Simulation summary

crystal; symmetry; system; functional; remark; result
ZnCu₂Au; P4/mmm; neutral Cu-site vacancy, 32-atom supercell, referenced to the pure elements; DFT (PBEsol); -; formation energy 0.68 eV
A15 IrV₃; -; substitutional Pt on the Ir site, 1 in every 8 substituted; MVS; -; density of states within about 0.4 eV of the Fermi level 0.780 states/eV per atom
Zn₂Cd₃SeTe₄(100) slab; Imm2; film thickness 8.8 Å; HISS; -; calculated band gap 2.53 eV
In5NAs3Sb; Cm; -; DFT (PBEsol); -; density of states within about 0.4 eV of the Fermi level 0.107 states/eV per atom
Cd₂Rb₂OSe₂(010) slab; C2/m; film thickness 10.6 Å; r2SCAN meta-GGA; -; surface energy 0.46 J/m²
Ga₅InSb₆; P4̄m2; -; M06-SX; -; "calculated widest gap near the Fermi level 0.703 eV; calculated gap between filled and empty levels 0.703 eV"
Zn₂Ca₂Sr; C2/m; substitutional Na on the Sr site, 1 in every 5 substituted; PET-MAD-S 1.6 (machine-learned potential); -; substitution energy 0.29 eV
Ta₃AsP₂; P6̄m2; substitutional S on the P site, 1 in every 8 substituted; AM05; -; density of states within about 0.4 eV of the Fermi level 0.193 states/eV per atom
AgInS2; Pmn21; (100) surface, 4.1 Å film; r2SCAN+D4; -; electron affinity 3.80 eV
VNbCdO₆; Amm2; -; HSE06 hybrid DFT; -; "density 3.480 g/cm³; mean distance to the nearest neighbour 1.815 Å; lattice constant a 5.296 Å; lattice constant b 5.817 Å; lattice constant c 10.91 Å; mean distance from V to its nearest neighbour 1.567 Å"
La2RhAl4Ge2; C2/m; neutral Ge vacancy, 36-atom cell; DFT (PBEsol); -; density of states within about 0.4 eV of the Fermi level 0.473 states/eV per atom
In3Ga5Se4S4; P1; neutral Se vacancy (site 1 of 4), 32-atom cell, from the pure elements; r2SCAN+rVV10; doubtful: it includes the strain energy of another functional's geometry; formation energy 2.24 eV